Computed values

Sn2Si3C5 in P3m1, no. 156, phosphorus substituting for carbon (site 5 of 5), 1 of 15 replaced by DFT-PBE -> substitution energy 0.82 eV
WMoC2 in Pmm2, no. 25, boron substituting for carbon (next to 2 Mo and 4 W), 1 of 16 replaced by DFT-r2SCAN (remark: doubtful: it includes the strain energy of another functional's geometry) -> substitution energy 0.79 eV
CaNiH3 in R-3m, Ti substituting for Ca, 1 in 7 by DFT-PBEsol -> substitution energy 1.89 eV
LuScSi2O7 in C2, Cd substituting for Sc, 1 in 4 by MACE-MPA-0 (machine-learned potential) -> substitution energy 6.86 eV
TlScS2 in P63/mmc, no. 194, mercury substituting for scandium, (0001)-oriented, in-plane biaxial strain of +1%, 1 of 8 sites doped by DFT-PBE (remark: doubtful: it includes the strain energy of another functional's geometry) -> substitution energy 5.99 eV
Ba3SrNb2O9 in P-3m1, no. 164, lanthanum substituting for barium (12-fold site), 1 of 6 replaced by WC (remark: doubtful: it includes the strain energy of another functional's geometry) -> substitution energy 0.39 eV
lithium tungstate in Fd-3m, no. 227, tantalum substituting for tungsten, 1 of 4 replaced by SCAN (remark: doubtful: it includes the strain energy of another functional's geometry) -> substitution energy 0.75 eV
PZT 50/50 in Pm, no. 6, fluorine substituting for oxygen (next to 2 Zr), 1 of 18 replaced by r2SCAN+rVV10 (remark: doubtful: it includes the strain energy of another functional's geometry) -> substitution energy -0.10 eV
tungsten(VI) oxide in Pmmn, no. 59, tantalum substituting for tungsten, (100)-oriented, in-plane biaxial strain of -1%, 1 of 8 sites doped by DFT-r2SCAN -> substitution energy -0.49 eV
Mo4S2Se5Te in P3m1, no. 156, nitrogen substituting for sulfur (site 1 of 2), 1 of 6 replaced by PBE+D3(BJ) -> substitution energy 1.96 eV
WMoO6 in P4/n, no. 85, nitrogen substituting for oxygen (next to 1 Mo), 1 of 24 replaced by DFT-PBE (remark: doubtful: the cells may differ in a second way, such as a distortion that only some of them made, so their differences needn't come from the stated change) -> substitution energy 4.62 eV
TaMoN2 in P-3m1, no. 164, sulfur substituting for nitrogen, 1 of 18 replaced by DFT-PBEsol -> substitution energy 2.06 eV
NaSn2 in C2/m, no. 12, indium substituting for tin (site 2 of 5), 1 of 16 replaced by MACE-MPA-0 (machine-learned potential) -> substitution energy 0.14 eV
MgHgZn2S4 in P3m1, As substituting for S (next to 3 Hg and 1 Zn), 1 in 16 by DFT-PBE -> substitution energy 1.44 eV
hafnon (hafnium silicate), arsenic substituting for oxygen, 1 of 24 replaced by SevenNet-l3i5 (machine-learned potential) -> substitution energy 8.89 eV
In3Ga2Al3N8 in P3m1, Cd substituting for Ga (site 2 of 2), 1 in 6 by PET-OMat-S (machine-learned potential) -> substitution energy 2.61 eV
TiVO4 in Cmmm, no. 65, chromium substituting for vanadium, 1 of 4 replaced by DFT-PBEsol -> substitution energy 1.21 eV
MoSTe in P-3m1, Se substituting for S, 1 in 8 by MACE-MPA-0+D3(BJ) (machine-learned potential) -> substitution energy 0.26 eV
MgScAlO4 in R3m, Ti substituting for Al, under +0.5% of biaxial strain in the (0001) plane (on the ordered crystal's own axes), 1 in 4 by DFT-PBE -> substitution energy 1.35 eV
LiRhF6 in R-3, Ir substituting for Rh, 1 in 4 by DFT-PBE (remark: doubtful: the run may have ended in a false, metastable or unconverged electronic or spin state) -> substitution energy -0.04 eV
MgAgAs-type LuNiSb, zirconium substituting for lutetium, 1 of 8 replaced by PET-OMat-S (machine-learned potential) -> substitution energy 0.48 eV
tungsten mononitride in P63/mmc, no. 194, indium substituting for tungsten (site 2 of 2), 1 of 16 replaced by PW91 (remark: doubtful: it includes the strain energy of another functional's geometry) -> substitution energy 2.34 eV
stannite CZTSe, tellurium substituting for selenium, 1 of 20 replaced by DFT-PBE (remark: doubtful) -> substitution energy 0.44 eV
Al4Se3S in P3m1, Zn substituting for Al (site 4 of 4), 1 in 16 by r2SCAN+D3(BJ)-ATM (remark: doubtful: it includes the strain energy of another functional's geometry) -> substitution energy 1.20 eV